Q: What does r2SCAN+rVV10 give for the etch step (*N)2SiF2 + H2O(g) → (*N)SiF2(OH) + *NH (H2O breaking the Si-N back bond; once the site has reacted with 1 HF; the site also has a dative bond to *NH2) on NH$_{2}$/NH-terminated β-Si$_{3}$N$_{4}$(0001) (6.0 and 6.0 nm⁻², respectively) (lateral cell area of 1.50 nm²)?
A: The Bader charge of the reacting N atom at the transition state is -2.24 e, the Bader charge of the reacting Si atom at the transition state is 3.28 e, the Bader charge of the reacting O atom at the transition state is -1.37 e and the Bader charge of the reacting H atom at the transition state is 0.57 e.